| formula | space group | system | theory | remark | quadrupole coupling eQVzz/h of ¹⁴N [MHz] | net spin on the atom (in its Voronoi cell) [electrons] |
|---|---|---|---|---|---|---|
| 2H-aluminum nitride | - | Mg_Al-Hf_Al associate, charge +1, spin 1/2, about Cs symmetry, nucleus: N with 3 Al at 1.91 Å and 1 Mg at 2.18 Å, with the most spin | r2SCAN on HSE06 geometries | - | 4.16 | 0.538 |
| wurtzite GaN | P63mc | Mn on Ga's site next to a vacancy of Ga, charge +2, spin 5/2, about Cs symmetry, nucleus: N with 3 Ga at 1.93 to 1.94 Å, 5.13 Å from the atom with the most spin | r2SCAN on HSE06 geometries | a state with opposed spins is lower; the ground state is unsure | 4.22 | 0.851 |
| boron nitride (BN) | #216 | Zn at the B position, charge +1, spin 1, about C3v symmetry, nucleus: N with 3 B at 1.52 to 1.54 Å and 1 Zn at 1.83 Å, with the most spin, mean of 3 alike | r2SCAN on HSE06 geometries | - | 0.36 | 0.232 |